First-principles data

r2SCAN+rVV10 run on UMn₂Rb₂Se₆ (space group C2/m) finished: magnitude of CQ(Mn) = 3.23 MHz, highest nuclear quadrupole resonance frequency of manganese = 0.871 MHz
DFT-r2SCAN run on Zn₂PdSrGe (space group Imm2) finished: magnitude of CQ(Pd) = 120 MHz, highest nuclear quadrupole resonance frequency of palladium = 32.6 MHz, main component Vzz of the EFG tensor at Ge = 6.07 ×10²¹ V/m², (Vxx − Vyy)/Vzz at the Ge site = 0.26, magnitude of CQ(Ge) = 28.8 MHz, highest nuclear quadrupole resonance frequency of germanium = 4.77 MHz